Computed values

We ran PBEsol on Hf4ZrW3C8 (hafnium zirconium tungsten carbide) (Cm) (+1.2% biaxial strain in the (001) plane) and found that its D(E) averaged from about 0.4 eV below to about 0.4 eV above EF is 0.264 states/eV per atom, its energy relative to the unstrained structure is 6.032 meV atom⁻¹ and its mean in-plane stress (negative in compression) is 7.042 GPa.

We ran LDA on Ta2Si2CGe3 (Cmm2) and found that its D(E) averaged from about 0.4 eV below to about 0.4 eV above EF is 0.457 states/eV per atom.

We ran r2SCAN on HfNb2N3 (hafnium niobium nitride) (C2/m) (on the lattice of TaNb2N3) and found that its D(E) averaged from about 0.4 eV below to about 0.4 eV above EF is 0.306 states/eV per atom.

We ran r2SCAN on Zr3CN2 (C2/m) (C2/m order with 50% unlike pairs) and found that its D(E) averaged from about 0.4 eV below to about 0.4 eV above EF is 0.280 states/eV per atom and its relative energy vs. the C2/m ordering with 44% heteroatomic pairs is 1.439 meV atom⁻¹.

When Mo2WN3 (molybdenum tungsten nitride) (Cmc2_1) is calculated with PBEsol, the D(E) averaged from about 0.4 eV below to about 0.4 eV above EF is 0.450 states/eV per atom.

We ran PBEsol on RuFe2Pd intermetallic (P4/mmm) (-2.4% biaxial strain in the (001) plane) (remark: doubtful) and found that its D(E) averaged from about 0.4 eV below to about 0.4 eV above EF is 1.248 states/eV per atom and its maximum site-projected spin moment is 2.983 μ_B.

We ran PBE on IrNi7Ge2Si6 (Pm) (+1% biaxial strain in the (001) plane) and found that its D(E) averaged from about 0.4 eV below to about 0.4 eV above EF is 0.300 states/eV per atom, its energy relative to the unstrained structure is 2.149 meV atom⁻¹ and its mean in-plane stress (negative in compression) is 2.653 GPa.

When LiLaP2O7 (I-4m2) is calculated with LDA (remark: doubtful), the D(E) averaged from about 0.4 eV below to about 0.4 eV above EF is 0.050 states/eV per atom.

When Fe2Ta4S5Se5 (Cm) (spins ferromagnetic) is calculated with PBE, the D(E) averaged from about 0.4 eV below to about 0.4 eV above EF is 0.379 states/eV per atom, the spin polarisation near the Fermi level is -3.39 % and the maximum site-projected spin moment is 0.978 μ_B.

We ran PBE+D3(BJ) on Sn2SSe3 (P-6m2) (on the lattice of W2SSe3) and found that its D(E) averaged from about 0.4 eV below to about 0.4 eV above EF is 0.566 states/eV per atom.

We ran r2SCAN on WGeSi (Pm) and found that its D(E) averaged from about 0.4 eV below to about 0.4 eV above EF is 0.160 states/eV per atom.

We ran PBE on WMo7N8 (tungsten molybdenum nitride) (P2/m) (-0.5% biaxial strain in the (100) plane) and found that its D(E) averaged from about 0.4 eV below to about 0.4 eV above EF is 0.473 states/eV per atom, its energy relative to the unstrained structure is 1.220 meV atom⁻¹ and its mean in-plane stress (negative in compression) is -3.677 GPa.

We ran vdW-DF-cx on SnSi5C4Ge2 (P3m1) (-1.5% uniaxial strain along [1-100], other dimensions held) and found that its D(E) averaged from about 0.4 eV below to about 0.4 eV above EF is 0.166 states/eV per atom.

When Ta4WTiC6 (P3m1) is calculated with PBE, the D(E) averaged from about 0.4 eV below to about 0.4 eV above EF is 0.327 states/eV per atom.

We ran vdW-DF-cx on TaPt4S10 (tantalum platinum sulfide) (C2/m) (-3% biaxial strain in the (100) plane, other dimensions held) (remark: doubtful) and found that its D(E) averaged from about 0.4 eV below to about 0.4 eV above EF is 0.263 states/eV per atom.

When Zr4Co2In5 intermetallic (P2/m) (-1.5% biaxial strain in the (001) plane) is calculated with PBE, the D(E) averaged from about 0.4 eV below to about 0.4 eV above EF is 0.551 states/eV per atom, the energy relative to the unstrained structure is 4.964 meV atom⁻¹ and the mean in-plane stress (negative in compression) is -2.609 GPa.